DFT results

Pt3Zr2Se10 [C2/m], 2D slab, 2L | r2SCAN+D3(BJ) | EA 4.76 eV
Mg3Zn5S8 [P3m1] | DD-r2SCANH | computed largest energy gap near the Fermi level 4.283 eV | computed gap between the highest occupied and lowest unoccupied levels 4.283 eV
FeCo5Pd2 [P3m1] | HSE | computed band-gap energy 0.00 eV
Ga2Ag2Mg2Ba(10-11) slab [R-3m], 7.8 Å slab | r²SCAN | surface energy γ 0.96 J/m²
Ta3W [P4/mmm], neutral N interstitial, 32-atom cell, W-rich | r2SCAN+SOC (remark: doubtful: it includes the strain energy of another functional's geometry) | defect formation energy -2.22 eV
VTi2ZrN4 [R-3m] | GGA-PBEsol (remark: without LO-TO splitting) | ω_max(Γ) 591 1/cm
PtTe5 [P2/m] | rVV10 (remark: doubtful: it includes the strain energy of another functional's geometry) | enthalpy of formation -0.12 eV per atom
Mg2BaSi2 [I4/mmm], lithium atom occupying a magnesium lattice site (LiMg), sublattice concentration 1/10 | OFR2 | DOS within ~0.4 eV of E_F 0.248 states/eV per atom
CuHfSc2(110) slab [P4/mmm], 4.4 Å slab | r²SCAN | DOS within ~0.2 eV of E_F 1.185 states/eV per atom
LuLiRb2Cl6 [Fm-3m], selenium atom occupying a chlorine lattice site (SeCl), 8.33% Se-doped | HSE | total spin moment m_s of the cell 1 μB | largest atomic spin magnetic moment 0.520 μB
FeMgRbCsH6 [P3m1] | SG4 (remark: doubtful) | directional harmonic mean hole mass ⟨1/m_h*⟩⁻¹ 8.746 m0
Nb2W2Mo [Fmm2], (010) surface, 4.5 Å film | PET-OMAD-S (machine-learned potential) | surface energy γ 2.78 J/m²